Relaxed structures from a DFT study of an O vacancy near the interface of amorphous Al2O3 on monolayer MoS2

They can include metastable forms and reference structures, such as a clean host or a free molecule. Learned potentials proposed many of the starting structures, and made any amorphous part.

A periodic cell (Al60H8Mo16O93S32, charge +2), relaxed in r2SCAN+rVV10:
209
Lattice="12.6898 0 0 0 10.9897 0 0 0 19.6064" pbc="T T T"
S 3.645 1.694 1.497
S 6.812 1.694 1.497
S 9.979 1.691 1.502
S 2.041 4.441 1.513
S 5.223 4.434 1.496
S 8.394 4.438 1.494
S 11.572 4.44 1.491
S 0.464 7.187 1.475
S 3.648 7.177 1.483
S 6.809 7.184 1.499
S 9.97 7.194 1.495
S 2.064 9.93 1.499
S 5.235 9.936 1.491
S 8.394 9.934 1.5
S 11.525 9.93 1.518
S 0.438 1.708 1.571
Mo 2.053 6.28 3.044
Mo 11.568 6.278 3.036
Mo 0.448 9.011 3.036
Mo 3.654 9.003 3.04
Mo 2.059 0.781 3.055
Mo 5.225 0.777 3.053
Mo 8.39 0.774 3.056
Mo 11.554 0.767 3.073
Mo 0.457 3.546 3.087
Mo 3.638 3.522 3.059
Mo 6.81 3.523 3.057
Mo 9.984 3.534 3.052
Mo 5.222 6.262 3.054
Mo 8.396 6.265 3.052
Mo 6.813 9.02 3.055
Mo 9.968 9.017 3.071
S 0.464 1.693 4.628
S 3.641 1.687 4.61
S 6.806 1.693 4.618
S 9.978 1.703 4.605
S 5.222 4.434 4.618
S 8.397 4.438 4.618
S 2.058 4.461 4.622
S 11.557 4.475 4.604
S 0.463 7.189 4.601
S 3.639 7.183 4.609
S 6.808 7.184 4.61
S 9.985 7.18 4.61
S 2.046 9.907 4.556
S 5.222 9.933 4.609
S 8.387 9.937 4.627
S 11.568 9.922 4.623
H 1.847 10.64 6.533
H 8.263 7.047 6.728
H 8.811 1.675 6.899
H 3.172 2.334 7.312
O 11.42 3.471 7.27
O 2.207 2.651 7.357
O 2.188 10.908 7.399
O 10.518 9.103 7.635
O 9.308 1.576 7.715
O 11.643 6.51 7.696
O 8.482 6.898 7.66
O 12.273 0.645 7.764
O 4.682 2.078 7.831
O 0.7 8.879 7.852
Al 11.073 1.97 7.986
O 6.631 4.562 7.958
O 3.845 4.795 8.111
Al 12.016 4.812 8.139
O 1.073 5.317 8.092
Al 10.207 7.494 8.123
Al 1.275 1.323 8.202
Al 11.952 9.876 8.164
Al 0.739 7.118 8.265
O 2.696 7.583 8.259
Al 5.251 3.637 8.419
Al 2.479 9.39 8.4
O 4.49 9.932 8.395
Al 2.218 4.056 8.485
Al 7.093 6.083 8.548
O 5.591 7.154 8.519
Al 5.134 0.635 8.701
Al 3.937 6.441 8.71
O 6.808 1.14 9.144
O 0.525 2.709 9.277
Al 5.471 8.745 9.301
Al 8.573 1.455 9.362
O 2.38 1.076 9.59
O 10.667 1.94 9.739
O 10.065 7.114 9.826
O 11.612 4.698 9.885
O 0.193 7.29 9.99
O 11.991 9.961 9.967
O 9.298 10.981 10.083
O 2.671 3.778 10.208
O 6.835 9.37 10.159
O 2.112 9.644 10.184
O 5.308 3.523 10.255
O 7.545 6.154 10.272
O 4.855 0.543 10.522
O 3.705 6.22 10.478
Al 1.731 2.37 10.631
O 8.05 2.602 10.62
Al 11.495 6.304 10.647
Al 11.01 0.257 10.735
Al 11.832 3.022 10.658
Al 6.238 1.97 10.827
O 4.605 8.613 10.829
Al 0.527 8.873 10.793
Al 3.11 0.082 10.907
Al 8.188 10.057 11.013
Al 3.957 4.556 11.123
Al 8.905 7.058 11.24
O 12.377 1.175 11.411
Al 3.393 7.596 11.616
Al 6.781 5.558 11.735
O 9.095 8.753 11.743
Al 5.64 9.977 11.669
O 0.608 3.231 11.845
O 7.112 0.136 11.978
O 2.401 1.379 12.048
Al 8.866 3.128 12.052
O 10.612 3.48 12.056
O 10.261 6.197 12.054
O 1.726 8.004 12.102
O 11.957 8.493 12.241
O 12.626 5.731 12.325
O 5.213 5.078 12.369
O 3.952 10.292 12.457
O 10.482 10.774 12.485
O 5.985 2.229 12.593
O 7.657 4.283 12.657
O 7.712 6.746 12.69
Al 0.706 1.524 12.84
O 2.666 5.021 12.767
Al 10.412 9.057 12.921
Al 1.038 4.422 13.022
Al 0.36 7.337 12.963
Al 10.973 4.929 13.069
O 6.273 9.045 13.121
O 8.839 1.827 13.209
O 4.052 7.288 13.286
Al 7.141 1.174 13.584
Al 10.33 1.049 13.67
Al 6.087 3.639 13.725
O 1.335 0.047 13.805
Al 4.022 5.57 13.822
Al 3.092 10.968 13.78
Al 8.056 5.674 14.03
O 11.997 1.585 14.111
Al 4.858 8.631 14.061
O 1.47 2.939 14.209
O 4.396 3.859 14.334
O 9.616 4.811 14.271
O 12.259 4.468 14.369
O 9.465 8.485 14.417
O 12.614 7.138 14.65
O 6.499 5.169 14.735
Al 7.461 9.102 14.652
O 3.735 1.229 14.845
Al 3.108 2.851 14.756
O 6.995 10.854 14.818
O 6.884 2.497 14.86
O 3.618 9.629 14.921
O 11.699 9.755 14.949
Al 0.229 10.982 15.139
O 9.79 0.453 15.202
Al 12.562 2.86 15.403
O 5.968 8.277 15.414
O 3.523 5.879 15.615
Al 12.556 5.677 15.846
O 8.259 6.508 15.776
Al 9.818 7.246 15.902
Al 9.834 4.345 15.987
Al 12.549 8.392 15.985
Al 10.113 9.848 16.01
O 10.799 2.871 16.227
O 1.124 9.641 16.229
O 0.531 1.344 16.291
O 10.832 5.776 16.342
O 8.331 9.502 16.37
Al 7.014 5.327 16.473
Al 2.847 9.603 16.483
Al 4.153 1.335 16.587
Al 6.995 2.604 16.616
O 3.26 2.962 16.606
O 0.633 4.181 16.57
Al 9.874 1.41 16.677
O 8.286 4.051 16.746
O 10.892 8.334 16.741
Al 7.146 10.881 16.661
O 0.847 6.939 16.831
Al 4.489 4.953 16.915
Al 2.561 6.673 16.934
O 5.796 1.16 16.998
Al 5.406 8.028 17.036
O 5.85 3.911 17.054
O 8.196 1.35 17.166
O 3.553 8.15 17.222
O 3.001 0.187 17.339
O 5.712 6.33 17.316
O 10.637 0.015 17.442
Al 2.004 3.806 17.575
Al 1.354 0.817 17.743
O 6.026 9.573 17.715
O 2.988 5.233 17.952
H 11.378 10.864 18.072
O 1.623 2.406 18.585
H 5.697 9.917 18.558
O 0.283 10.866 18.688
H 0.544 10.124 19.236
H 1.153 2.425 19.449

A periodic cell (Al60H8Mo16O93S32, charge +1, net moment 1 μB), relaxed in r2SCAN+rVV10:
209
Lattice="12.6898 0 0 0 10.9897 0 0 0 19.6064" pbc="T T T"
S 5.144 4.45 1.45
S 11.485 4.455 1.448
S 0.385 7.204 1.414
S 3.551 7.194 1.41
S 5.155 9.95 1.444
S 0.355 1.721 1.527
S 3.562 1.709 1.454
S 6.729 1.707 1.451
S 9.898 1.705 1.461
S 1.959 4.459 1.46
S 8.312 4.452 1.453
S 6.727 7.197 1.453
S 9.89 7.208 1.454
S 1.985 9.946 1.458
S 8.313 9.946 1.457
S 11.445 9.948 1.472
Mo 1.977 0.801 3.017
Mo 5.142 0.792 3.008
Mo 8.306 0.787 3.012
Mo 11.474 0.782 3.034
Mo 3.559 3.541 3.012
Mo 6.728 3.536 3.013
Mo 9.9 3.547 3.012
Mo 0.371 3.562 3.042
Mo 1.97 6.303 2.988
Mo 5.135 6.28 3.012
Mo 8.312 6.279 3.011
Mo 11.489 6.291 3
Mo 0.367 9.023 2.99
Mo 3.569 9.012 2.989
Mo 6.73 9.031 3.011
Mo 9.889 9.031 3.029
S 1.965 9.924 4.519
S 0.384 1.713 4.589
S 3.563 1.707 4.566
S 6.722 1.705 4.574
S 9.89 1.715 4.565
S 1.976 4.48 4.571
S 5.141 4.452 4.573
S 8.312 4.451 4.574
S 11.474 4.485 4.567
S 0.387 7.204 4.558
S 3.55 7.198 4.563
S 6.722 7.196 4.569
S 9.903 7.193 4.57
S 5.136 9.944 4.561
S 8.303 9.949 4.582
S 11.489 9.935 4.581
H 1.985 10.597 6.559
H 8.41 6.902 6.762
H 8.989 1.657 6.905
H 3.251 2.296 7.322
O 11.512 3.444 7.295
O 2.286 2.601 7.382
O 2.296 10.85 7.443
O 9.448 1.532 7.74
O 11.715 6.478 7.729
O 8.576 6.842 7.714
O 10.62 9.075 7.703
O 12.378 0.602 7.823
O 4.771 2.031 7.836
O 0.795 8.825 7.887
Al 11.204 1.953 8.05
O 6.715 4.517 8.017
O 1.146 5.277 8.149
Al 1.367 1.278 8.234
O 3.912 4.741 8.181
Al 12.084 4.785 8.186
Al 10.299 7.468 8.196
Al 12.056 9.832 8.243
Al 0.805 7.068 8.334
Al 5.323 3.589 8.447
O 2.784 7.514 8.38
Al 2.547 9.316 8.439
O 4.64 9.886 8.358
Al 2.267 3.987 8.546
Al 7.177 6.039 8.605
O 5.661 7.081 8.574
Al 5.245 0.585 8.684
Al 4.012 6.359 8.846
O 6.912 1.079 9.14
O 0.612 2.716 9.295
Al 5.608 8.708 9.274
Al 8.677 1.404 9.364
O 2.397 1.015 9.653
O 10.781 1.923 9.795
O 11.653 4.685 9.921
O 10.148 7.123 9.898
O 0.241 7.255 10.03
O 12.108 9.933 10.047
O 9.416 10.957 10.112
O 2.77 3.67 10.231
O 6.962 9.343 10.169
O 2.23 9.557 10.227
O 5.405 3.421 10.269
O 7.595 6.205 10.33
O 4.923 0.475 10.509
O 8.147 2.569 10.599
O 3.776 6.106 10.639
Al 1.758 2.315 10.704
Al 11.914 3.046 10.721
Al 11.137 0.257 10.788
Al 6.368 1.896 10.836
Al 11.566 6.275 10.763
O 4.708 8.599 10.781
Al 3.177 0.017 10.906
Al 0.575 8.788 10.921
Al 8.305 10.048 11.06
Al 4.089 4.322 11.216
Al 8.981 7.102 11.306
O 12.538 1.195 11.425
Al 3.429 7.675 11.537
Al 5.732 9.988 11.601
Al 6.817 5.658 11.801
O 9.222 8.783 11.842
O 7.165 0.206 11.915
O 0.7 3.261 11.924
Al 8.942 3.138 12.021
O 2.509 1.299 12.114
O 10.678 3.453 12.102
O 10.242 6.145 12.098
O 1.781 7.974 12.102
O 12.597 5.689 12.313
O 12.089 8.41 12.372
O 5.312 5.004 12.49
O 4.042 10.244 12.494
O 10.587 10.804 12.515
O 6.026 2.275 12.585
O 7.765 4.333 12.584
O 3.091 4.132 12.843
O 7.741 6.82 12.76
Al 0.735 1.599 12.941
Al 10.996 4.926 13.126
O 6.343 9.088 13.053
Al 10.585 9.082 13.069
O 8.837 1.86 13.214
Al 1.093 4.477 13.168
Al 0.565 7.17 13.163
O 4.083 7.366 13.225
Al 7.144 1.2 13.591
Al 6.331 3.734 13.612
Al 3.136 0.24 13.664
Al 10.322 1.071 13.696
Al 3.628 5.722 13.656
O 1.373 0.14 13.886
O 1.825 5.972 13.942
Al 4.821 8.834 13.923
O 11.972 1.604 14.13
Al 8.13 5.779 14.105
O 1.424 2.947 14.33
O 9.626 4.849 14.335
O 12.19 4.452 14.43
O 9.451 8.506 14.479
O 3.843 1.577 14.643
Al 3.149 3.223 14.578
Al 7.443 9.11 14.632
O 6.632 5.107 14.743
O 12.309 7.158 14.73
O 6.832 2.536 14.85
O 6.954 10.876 14.776
O 11.625 9.777 14.907
O 3.671 9.876 14.888
Al 0.188 0 15.142
O 4.001 4.773 15.1
O 9.727 0.464 15.204
O 5.886 8.34 15.307
Al 12.521 2.874 15.45
O 8.254 6.559 15.846
Al 12.552 5.702 15.865
Al 9.864 7.221 15.942
Al 9.839 4.348 16.046
Al 12.46 8.397 16.027
Al 10.013 9.844 16.01
O 1.06 9.629 16.17
O 0.422 1.337 16.329
O 10.754 2.851 16.262
Al 4.1 1.41 16.424
O 8.234 9.538 16.367
Al 2.789 9.648 16.358
Al 7.005 5.325 16.487
O 10.818 5.76 16.461
Al 6.964 2.619 16.625
O 3.274 3.003 16.626
O 0.551 4.19 16.625
Al 7.051 10.896 16.63
Al 9.814 1.408 16.692
O 8.281 4.051 16.779
Al 4.452 4.863 16.835
O 10.822 8.394 16.803
O 5.724 1.178 16.922
O 0.731 7.001 16.919
Al 5.295 8.043 16.905
O 5.875 3.927 17.14
O 5.574 6.333 17.131
O 3.452 8.164 17.116
O 2.944 0.251 17.187
O 8.129 1.346 17.165
O 10.559 0.011 17.46
Al 1.982 3.832 17.508
O 5.913 9.567 17.648
Al 1.338 0.858 17.725
O 2.937 5.328 17.742
Al 2.231 6.989 17.83
H 11.323 10.856 18.054
H 5.538 9.909 18.471
O 1.62 2.447 18.57
O 0.299 10.856 18.66
H 0.587 10.117 19.2
H 1.089 2.497 19.391

A periodic cell (Al60H8Mo16O93S32, charge +2), relaxed in HSE06+D3(BJ):
209
Lattice="12.6898 0 0 0 10.9897 0 0 0 19.6064" pbc="T T T"
S 3.471 1.764 1.513
S 6.636 1.763 1.504
S 9.807 1.762 1.517
S 1.868 4.516 1.526
S 5.048 4.505 1.506
S 8.221 4.51 1.504
S 11.397 4.513 1.508
S 0.29 7.263 1.502
S 3.463 7.252 1.501
S 6.635 7.255 1.51
S 9.801 7.266 1.512
S 1.892 10.001 1.539
S 5.06 10.003 1.506
S 8.223 10.003 1.512
S 11.364 10.006 1.533
S 0.265 1.78 1.575
Mo 5.053 0.847 3.043
Mo 8.214 0.846 3.045
Mo 6.635 3.593 3.044
Mo 9.808 3.606 3.045
Mo 5.048 6.334 3.044
Mo 8.22 6.337 3.044
Mo 11.394 6.346 3.038
Mo 1.876 6.351 3.047
Mo 0.273 9.086 3.048
Mo 3.481 9.077 3.045
Mo 6.639 9.089 3.049
Mo 11.383 0.841 3.07
Mo 1.884 0.86 3.055
Mo 0.281 3.615 3.078
Mo 3.465 3.594 3.05
Mo 9.799 9.092 3.065
S 0.291 1.77 4.604
S 3.476 1.762 4.582
S 6.632 1.764 4.586
S 9.793 1.775 4.577
S 1.883 4.525 4.596
S 5.051 4.506 4.587
S 8.219 4.508 4.586
S 11.38 4.538 4.587
S 0.286 7.258 4.584
S 3.467 7.252 4.586
S 6.633 7.252 4.583
S 9.808 7.251 4.583
S 1.874 9.993 4.551
S 5.054 10.006 4.585
S 8.213 10.009 4.597
S 11.389 9.999 4.604
H 2.003 10.588 6.596
H 8.454 6.885 6.774
H 9.046 1.668 6.918
O 11.549 3.43 7.312
H 3.276 2.275 7.358
O 2.316 2.58 7.407
O 2.309 10.832 7.478
O 11.748 6.457 7.748
O 8.606 6.829 7.723
O 10.657 9.05 7.719
O 12.405 0.587 7.848
O 9.488 1.528 7.756
O 4.8 2.025 7.847
O 0.816 8.806 7.912
O 6.734 4.522 8.013
Al 11.243 1.946 8.076
O 3.945 4.742 8.182
Al 12.119 4.766 8.204
O 1.176 5.266 8.158
Al 10.333 7.447 8.206
Al 1.388 1.265 8.264
Al 12.082 9.817 8.264
Al 5.356 3.583 8.443
Al 0.824 7.051 8.354
O 2.807 7.508 8.396
O 4.671 9.889 8.363
Al 2.307 3.985 8.535
Al 2.552 9.302 8.465
Al 7.199 6.036 8.608
O 5.686 7.083 8.581
Al 5.27 0.58 8.694
Al 4.041 6.359 8.845
O 6.936 1.072 9.15
O 0.627 2.694 9.313
Al 5.619 8.708 9.277
Al 8.703 1.39 9.369
O 2.417 1.01 9.682
O 10.805 1.906 9.814
O 11.687 4.665 9.935
O 10.172 7.094 9.901
O 0.263 7.239 10.047
O 12.135 9.921 10.064
O 9.439 10.944 10.116
O 2.8 3.664 10.212
O 6.969 9.342 10.171
O 2.247 9.556 10.247
O 5.442 3.417 10.263
O 7.615 6.19 10.333
O 4.946 0.469 10.517
O 8.174 2.556 10.597
O 3.812 6.102 10.636
Al 1.792 2.323 10.708
Al 11.943 3.024 10.728
Al 11.159 0.244 10.792
Al 6.399 1.887 10.83
Al 11.587 6.258 10.761
O 4.719 8.601 10.784
Al 3.204 0.009 10.917
Al 0.598 8.774 10.927
Al 8.319 10.036 11.048
Al 4.128 4.323 11.169
Al 9.002 7.075 11.297
O 12.547 1.188 11.441
Al 3.454 7.662 11.537
Al 5.757 9.987 11.589
Al 6.846 5.638 11.8
O 9.231 8.761 11.819
O 7.192 0.196 11.909
O 0.728 3.249 11.926
Al 8.976 3.117 12.012
O 2.545 1.306 12.136
O 10.705 3.442 12.102
O 10.274 6.142 12.098
O 1.809 7.957 12.1
O 12.62 5.674 12.321
O 12.118 8.392 12.378
O 5.336 4.993 12.483
O 4.069 10.241 12.502
O 10.612 10.771 12.513
O 6.048 2.257 12.579
O 7.795 4.312 12.572
O 3.126 4.114 12.769
O 7.768 6.796 12.756
Al 0.76 1.581 12.933
Al 10.589 9.045 13.023
O 6.367 9.077 13.033
Al 11.013 4.912 13.11
Al 0.602 7.153 13.148
O 8.879 1.836 13.197
Al 1.091 4.474 13.164
O 4.108 7.348 13.228
Al 7.186 1.182 13.567
Al 6.377 3.705 13.596
Al 3.695 5.681 13.618
Al 3.163 0.226 13.673
Al 10.359 1.045 13.681
O 1.405 0.129 13.884
O 1.883 5.938 13.925
Al 4.846 8.83 13.896
O 12.008 1.581 14.133
Al 8.152 5.753 14.094
O 1.457 2.946 14.31
Al 3.189 3.178 14.347
O 9.651 4.836 14.317
O 12.209 4.436 14.422
O 9.488 8.485 14.455
Al 7.465 9.098 14.596
O 3.835 1.577 14.684
O 6.652 5.075 14.72
O 12.382 7.145 14.726
O 6.996 10.858 14.747
O 6.875 2.508 14.827
O 11.663 9.777 14.926
O 3.708 9.872 14.882
Al 0.22 0.002 15.135
O 4.008 4.649 15.051
O 9.761 0.452 15.188
O 5.912 8.328 15.275
Al 12.553 2.86 15.438
Al 12.535 5.68 15.837
O 8.257 6.534 15.83
Al 9.854 7.217 15.927
Al 9.868 4.329 16.017
Al 12.457 8.416 15.989
Al 10.039 9.833 15.987
O 10.794 2.84 16.25
O 1.101 9.603 16.158
O 0.471 1.333 16.32
O 8.261 9.511 16.332
Al 2.82 9.694 16.341
O 10.825 5.756 16.433
Al 4.139 1.435 16.463
Al 7.017 5.282 16.46
Al 7.023 2.584 16.596
O 0.597 4.194 16.603
Al 7.091 10.876 16.591
Al 9.854 1.393 16.671
O 8.321 4.025 16.741
Al 4.464 4.682 16.802
O 10.833 8.373 16.778
O 5.769 1.14 16.893
O 3.416 3.018 16.85
O 0.712 6.994 16.932
Al 5.355 7.99 16.864
O 8.171 1.316 17.142
O 5.954 3.887 17.138
O 5.536 6.266 17.06
O 3.472 8.168 17.074
O 2.962 0.267 17.197
Al 2.333 6.886 17.371
O 10.586 10.984 17.438
Al 1.993 3.794 17.525
O 5.941 9.497 17.635
Al 1.345 0.852 17.739
O 2.952 5.319 17.703
H 11.339 10.836 18.04
H 5.621 9.805 18.489
O 1.556 2.444 18.594
O 0.305 10.832 18.639
H 0.58 10.253 19.348
H 0.972 2.494 19.372

A periodic cell (Al60H8Mo16O93S32, charge +2), relaxed in HSE06+D3(BJ):
209
Lattice="12.6898 0 0 0 10.9897 0 0 0 19.6064" pbc="T T T"
S 3.642 1.805 1.519
S 6.811 1.805 1.521
S 9.975 1.803 1.532
S 2.044 4.559 1.525
S 5.225 4.55 1.519
S 8.394 4.55 1.522
S 11.563 4.555 1.519
S 0.459 7.303 1.513
S 3.643 7.291 1.516
S 6.809 7.296 1.529
S 9.97 7.304 1.524
S 2.056 10.043 1.537
S 5.234 10.044 1.52
S 8.393 10.042 1.528
S 11.536 10.043 1.543
S 0.432 1.811 1.579
Mo 2.054 0.898 3.06
Mo 5.223 0.889 3.056
Mo 8.388 0.885 3.063
Mo 11.55 0.879 3.081
Mo 3.639 3.636 3.056
Mo 6.808 3.635 3.061
Mo 9.982 3.643 3.064
Mo 0.454 3.654 3.078
Mo 2.05 6.392 3.054
Mo 5.222 6.376 3.062
Mo 8.393 6.377 3.062
Mo 11.565 6.386 3.051
Mo 0.446 9.126 3.058
Mo 3.65 9.119 3.053
Mo 6.812 9.129 3.067
Mo 9.97 9.128 3.077
S 0.459 1.809 4.606
S 3.641 1.804 4.588
S 6.802 1.804 4.601
S 9.97 1.812 4.598
S 5.22 4.545 4.599
S 8.393 4.548 4.604
S 2.055 4.566 4.596
S 11.561 4.576 4.595
S 0.46 7.298 4.595
S 3.636 7.295 4.598
S 6.807 7.293 4.602
S 9.981 7.291 4.6
S 2.047 10.035 4.559
S 5.221 10.047 4.596
S 8.387 10.047 4.613
S 11.561 10.036 4.614
H 1.984 10.671 6.606
H 8.341 7.022 6.802
H 8.853 1.607 6.982
H 3.165 2.267 7.341
O 11.389 3.475 7.321
O 2.212 2.599 7.377
O 2.198 10.892 7.522
O 8.523 6.891 7.74
O 9.343 1.542 7.801
O 4.721 2.067 7.83
O 11.656 6.496 7.778
O 10.535 9.088 7.763
O 12.266 0.612 7.86
O 0.7 8.851 7.932
O 6.69 4.565 7.984
Al 11.103 1.978 8.074
O 3.931 4.843 8.062
O 1.083 5.311 8.074
Al 12.024 4.787 8.208
Al 10.24 7.478 8.237
Al 1.239 1.316 8.274
Al 2.306 4.105 8.333
Al 0.717 7.093 8.342
Al 11.965 9.85 8.291
Al 5.313 3.622 8.386
O 2.717 7.575 8.354
O 4.594 9.95 8.393
Al 2.423 9.354 8.488
Al 7.127 6.077 8.602
O 5.631 7.155 8.584
Al 5.202 0.637 8.71
Al 3.978 6.453 8.775
O 6.853 1.139 9.201
O 0.423 2.702 9.282
Al 5.522 8.769 9.313
Al 8.625 1.462 9.463
O 2.252 1.091 9.721
O 10.635 1.932 9.816
O 11.596 4.711 9.945
O 10.101 7.108 9.937
O 2.702 3.769 10.01
O 0.218 7.261 10.066
O 12.018 9.914 10.103
O 9.312 0.002 10.241
O 5.352 3.477 10.214
O 6.84 9.402 10.234
O 7.546 6.155 10.331
O 2.13 9.63 10.264
O 4.825 0.572 10.516
Al 1.677 2.508 10.609
O 3.729 6.173 10.556
O 8.036 2.576 10.732
Al 11.79 3.044 10.702
Al 11.049 0.236 10.828
Al 11.54 6.292 10.787
O 4.632 8.617 10.829
Al 3.095 0.126 10.932
Al 6.242 1.929 10.88
Al 4.024 4.418 11.001
Al 0.549 8.793 10.958
Al 8.159 10.08 11.119
Al 8.908 7.048 11.304
O 12.406 1.198 11.451
Al 3.413 7.654 11.597
Al 5.592 9.996 11.686
O 0.579 3.308 11.841
Al 6.769 5.595 11.796
O 9.079 8.755 11.814
O 7.011 0.237 11.992
O 2.504 1.589 12.14
O 10.58 3.453 12.089
Al 8.847 3.131 12.154
O 10.235 6.203 12.157
O 1.773 7.959 12.159
O 5.211 5.035 12.402
O 12.581 5.711 12.358
O 12.081 8.397 12.433
O 3.872 10.322 12.414
O 2.964 4.156 12.488
O 5.772 2.307 12.65
O 10.573 10.704 12.586
O 7.608 4.282 12.69
O 7.708 6.751 12.743
Al 0.707 1.623 12.847
Al 10.469 8.948 12.914
Al 1.04 4.458 13.143
Al 10.963 4.895 13.108
O 6.271 9.079 13.122
Al 0.57 7.157 13.23
O 8.779 1.793 13.29
O 4.088 7.221 13.28
Al 3.651 5.504 13.519
Al 7.022 1.233 13.618
Al 3.176 2.697 13.597
Al 10.262 0.998 13.711
Al 6.061 3.792 13.738
O 1.338 0.034 13.794
Al 3.091 10.847 13.84
O 1.902 5.843 13.986
O 11.96 1.554 14.089
O 1.457 2.868 14.145
Al 8.075 5.675 14.084
Al 4.978 8.492 14.108
O 9.574 4.682 14.255
O 12.188 4.378 14.38
O 9.644 8.544 14.492
O 3.748 1.319 14.604
O 4.199 4.103 14.606
Al 7.543 9.135 14.726
O 6.765 2.566 14.842
O 6.515 5.209 14.81
O 12.414 7.106 14.839
O 7.017 10.882 14.798
O 3.772 9.597 14.916
Al 0.092 0.167 14.995
O 9.957 0.352 15.271
Al 12.55 2.836 15.393
O 6.088 8.243 15.447
O 12.012 9.756 15.506
O 8.377 6.514 15.677
Al 12.526 5.568 15.883
Al 9.963 7.155 15.859
Al 9.819 4.26 15.972
O 0.548 1.313 16.248
O 10.778 2.786 16.22
Al 10.172 9.769 16.176
Al 12.577 8.221 16.281
Al 4.128 1.339 16.35
Al 4.336 4.282 16.397
O 10.809 5.643 16.37
O 8.334 9.565 16.378
O 0.559 4.045 16.546
O 1.64 8.645 16.465
Al 3.147 9.459 16.539
Al 6.986 2.67 16.6
Al 7.081 5.41 16.573
Al 7.126 10.941 16.638
Al 9.876 1.351 16.727
O 8.283 4.038 16.746
O 3.362 2.855 16.811
O 5.756 1.215 16.875
O 10.835 8.23 16.904
O 3 0.141 17.122
O 8.174 1.383 17.102
O 5.87 4.016 17.063
O 3.017 5.316 17.119
O 0.62 6.619 17.14
Al 2.329 7.005 17.067
O 3.883 7.992 17.242
Al 5.731 8.001 17.16
Al 2.004 3.807 17.414
O 10.521 10.978 17.644
Al 1.43 0.859 17.679
O 6.399 6.557 17.664
O 6.054 9.706 17.692
H 11.377 10.87 18.099
O 1.603 2.453 18.541
H 5.743 10.038 18.541
O 0.424 10.718 18.471
H 1.041 2.5 19.336
H 0.675 10.239 19.262
